MgZnFe2F10 (C2) by PBEsol (remark: not the ground state) → energy of formation -2.4 eV per atom